When a (110) slab of nantokite (cuprous chloride) (7.7-Å-thick slab) is calculated with DFT (PBE) (remark: doubtful: the cells may differ in a second way, such as a distortion that only some of them made, so their differences needn't come from the stated change), the mean distance to the closest neighbouring atom is 2.214 Å, the slab thickness d between the centres of the outermost atoms is 6.398 Å and the min. internuclear distance is 2.195 Å.
When a neutral vacancy on the O sublattice in calcite-type nickel(II) carbonate (pure-element reservoirs, 30-atom supercell) is calculated with DFT (PBE), the E_f is 4.38 eV.
When a (11-20) slab of ordered InP0.2As0.8 [R3m, no. 160] (6.4-Å-thick slab) is calculated with DFT (PBE), the VBM depth below vacuum is 4.86 eV.
We ran DFT (PBE) on In substituting for Ge in MgGeN2 [P3m1] (under +2% of biaxial strain in the (0001) plane (on the ordered crystal's own axes), 1 in 9) and found that its net spin magnetisation per cell is 0.999 μB and its largest on-site spin moment is 0.405 μB.